First-principles data

1. HF on the silicon-terminated (021) surface of C49-phase TiSi2 (lattice parameters a < c < b): optB88-vdW//rev-vdW-DF2 (remark: the same calculation in rev-vdW-DF2 missed its lab check on binding energies) harmonic free energy of adsorption at 10 Pa (200 °C) 0.68 eV, harmonic free energy of adsorption at 10 Pa (300 °C) 0.87 eV, harmonic free energy of adsorption at 10 Pa (400 °C) 1.06 eV
2. HI on Ni/Si-terminated NiSi(111): optB88-vdW//rev-vdW-DF2 (remark: the same calculation in rev-vdW-DF2 missed its lab check on binding energies; some starts fell apart, so it may be short-lived) harmonic free energy of adsorption at 10 Pa (200 °C) 0.63 eV, harmonic free energy of adsorption at 10 Pa (300 °C) 0.84 eV, harmonic free energy of adsorption at 10 Pa (400 °C) 1.04 eV